Computed values

trigonal ordered Ga0.5Al0.5As (P3m1), Ga-site Pb (site 1 of 3), sublattice concentration 1/12
functional: PBEsol+D3(BJ)
remark: doubtful: it includes the strain energy of another functional's geometry
substitution energy: 1.78 eV

tetragonal ZrNbRu2 (P4/mmm), Zr-site Hf, sublattice concentration 1/8
functional: HSE
density of states within about 0.4 eV of the Fermi level: 0.611 states/eV per atom

CdI2 (cadmium iodide), neutral vacant I site in a sheet, calculated in a cell of 36 atoms
functional: SCAN+rVV10
remark: doubtful
work function: 3.76 eV

MgCu2 (P63/mmc), (10-10) surface, 8.5 Å film
functional: HSE
computed band gap: 0.00 eV
observed: bulk MgCu2 (Fd-3m): band gap = 0 eV (metallic, no gap)

tetragonal CaSc2In3 (P4/mmm), (110)-oriented surface, 10.1 Å thick
functional: HSE12s
computed band gap: 0.00 eV

triclinic BaWN3 (P1), neutral vacant Ba site (site 1 of 2), 30-atom cell, μ_i = μ_i(pure element)
functional: r²SCAN
remark: doubtful
formation energy: 5.47 eV

orthorhombic V6CrOs4Ru (Imm2)
functional: r²SCAN
mean distance from Os to its 8 nearest neighbours: 2.590 Å

orthorhombic BeZnTe2 (Pna2_1), (010)-oriented surface, 16.5 Å thick
functional: r²SCAN
electron affinity: 3.07 eV

monoclinic CuSO3 (C2/m), neutral vacant O site (3-fold site), calculated in a cell of 30 atoms
functional: rVV10
largest shift of a host atom: 0.776 Å

tetragonal Sr8AuAs5 (I-4), neutral vacant Sr site (site 2 of 2), 28-atom cell, μ_i = μ_i(pure element)
functional: GGA-PBEsol
formation energy: 3.22 eV

Pt4PdAu (P4/mmm), neutral Pt-on-Au antisite, 24-atom cell
functional: rSCAN
density of states within about 0.4 eV of the Fermi level: 1.332 states/eV per atom

monoclinic ordered Si0.5Sn0.5 (Pm)
functional: DFT-LDA
computed gap between filled and empty levels: 0.000 eV

trigonal MgRhGa (P31m), Mg-site Cd, sublattice concentration 1/9
functional: vdW-DF
remark: doubtful: it includes the strain energy of another functional's geometry
substitution energy: 0.65 eV

orthorhombic Fe3NiGa12 (Amm2)
functional: HSE
computed band gap: 0.00 eV

orthorhombic W2MoReS8 (Imm2), W-site Ta, sublattice concentration 1/4
functional: r²SCAN+rVV10
lattice constant a: 3.216 Å
lattice constant b: 24.21 Å
lattice constant c: 5.529 Å
mean distance from the doped site to its 6 nearest neighbours: 2.438 Å
change in volume per atom: -0.549 %

IrRhZnGa (F-43m), (110) surface, 8.5 Å film
functional: GGA-PBEsol
surface energy: 2.04 J/m²

1T-platinum disulfide
functional: r²SCAN+rVV10
lattice constant a: 3.552 Å
lattice constant c: 5.126 Å
observed: a = 3.544, c = 5.029 Å (CdI2 type)

CaAg2Ga (R-3m), (10-10) surface, 6.5 Å film
functional: HSE
density of states within about 0.2 eV of the Fermi level: 0.409 states/eV per atom

tetragonal TiCo8 (I4/mmm)
functional: SevenNet-0 (machine-learned potential)
formation energy: -0.10 eV per atom

Sr3CaHf4O12 (Pm), Cl substituting for O (site 2 of 8), 1 in 24
functional: r²SCAN
computed widest gap near the Fermi level: 4.747 eV
computed gap between filled and empty levels: 0.000 eV

monoclinic Ga3Al4P6As (Cm), Ga-site Si (site 1 of 3), sublattice concentration 1/9
functional: r²SCAN
lattice constant a: 16.79 Å
lattice constant b: 3.898 Å
lattice constant c: 9.492 Å
mean distance from the doped site to its 4 nearest neighbours: 2.289 Å
change in volume per atom: -0.692 %

L12 PtCu3, Cu-site Hf, sublattice concentration 1/24
functional: BEEF-vdW
density of states within about 0.4 eV of the Fermi level: 0.308 states/eV per atom

tetragonal Rb2NiH4 (I4/mmm), (100)-oriented surface, 8.8 Å thick
functional: GAM
surface energy: 0.24 J/m²

tetragonal MoPd9Ag2 (P4/mmm), Pd-site Au (site 1 of 4), sublattice concentration 1/18
functional: r²SCAN
density of states within about 0.4 eV of the Fermi level: 0.915 states/eV per atom

rhombohedral Co3Pt3Ni (R3m), (11-20)-oriented surface, 6.6 Å thick
functional: GAM
density of states within about 0.2 eV of the Fermi level: 1.232 states/eV per atom
spin polarisation near the Fermi level: -68.06 %
largest spin moment on one atom: 2.123 μB

rhombohedral NiCu3 (R-3m), Cu-site Pt (site 3 of 4), doped with 4.17% platinum
functional: GGA-PBEsol
density of states within about 0.4 eV of the Fermi level: 0.658 states/eV per atom

ScAuOSe (P21), neutral Se-on-Au antisite (2-fold site), 32-atom cell
functional: DD-RSH-CAM
computed widest gap near the Fermi level: 1.155 eV
computed gap between filled and empty levels: 0.575 eV
largest spin moment on one atom: 0.223 μB

triclinic ordered In0.25Ga0.75P0.375As0.625 (P1), neutral antisite In on the Ga sublattice (site 3 of 6), 32-atom cell, μ_i = μ_i(pure element)
functional: HSE
remark: doubtful: it includes the strain energy of another functional's geometry
formation energy: 0.44 eV

trigonal Sc2C (discandium carbide) (P-3m1), (11-20)-oriented surface, 8.2 Å thick
functional: HSE
remark: doubtful: it includes the strain energy of another functional's geometry
surface energy: 1.71 J/m²

tetragonal CrGeO4 (I4_1md)
functional: HSE
volume: 9.3 Å³ per atom

rhombohedral BaSr2Cu (R-3m), (11-20)-oriented surface, 4.3 Å thick
functional: r²SCAN+SOC
remark: doubtful: it includes the strain energy of another functional's geometry
surface energy: 0.47 J/m²

D019 Ni3Sn, (10-10)-oriented surface, 13.6 Å thick
functional: vdW-DF3-opt2
work function: 4.67 eV